| Crystal | Method | Result |
|---|---|---|
| a Σ5(310) grain boundary in Cu with C in hole 1, in a 2-fold cell | PET-MAD (a learned potential) | segregation energy per defect -0.736 eV; excess volume 0.377 Å |
| phosphorus incorporated in the film on the silicon site surrounded by 8 titanium and 1 silicon atoms (site 4) in sample 23 of silicon contacted with amorphous Ti$_{0.50}$Si$_{0.50}$ | PET-MAD (a learned potential, unrelaxed) | segregation energy from the bulk -0.976 eV |
| oxygen adsorbed on W(110) after dosing 300 L O$_{2}$ at 600 K | kinetic Monte Carlo on PET-MAD (a learned potential) | oxygen coverage 0.77 ML |
| C jump along the Si3+–O–Si4+ linkage in +0.2%-strained amorphous SiO$_{2}$ with a single O vacancy (across site 1, Si–O–Si bond angle of 115°) | PET-MAD (a learned potential) | energy change in the hop -0.165 eV; migration barrier 0.718 eV |
| N hopping along Si¹⁺-B(for O)-Si³⁺ at a Si(001)/SiO2 interface, model B (across 31: Si-O-Si 167°) at +8.5% strain | PET-MAD (a learned potential) | energy change in the hop -0.784 eV; migration barrier 2.75 eV |
| O* on Tc(0001) | PET-MAD (a learned potential) | O adsorption energy at 1/4 ML -4.74 eV; O adsorption energy from 1/4 to 1/2 ML -4.41 eV; O adsorption energy from 1/2 to 1 ML -4.00 eV; upright O vibration at 1/4 ML 517 cm⁻¹ |
| O* on strained Ni(111) (ε = +8%) | r²SCAN (VASP, free layers: 2, k points: 12, layers: 4) | O adsorption energy at 1/4 ML -2.93 eV; O adsorption energy from 1/4 to 1/2 ML -2.25 eV; O adsorption energy from 1/2 to 1 ML -1.01 eV; change in work function at 1/4 ML 0.82 eV |
| selenium incorporated in the film on the Si site surrounded by 4 Ti and 2 Si atoms (site 6) in wide sample 5 of silicon contacted with amorphous Ti$_{0.50}$Si$_{0.50}$ | r²SCAN (VASP, relaxed) | segregation energy from the bulk -1.92 eV; shift of the electron barrier 0.131 eV; volume added by the dopant 0.787 Å³ |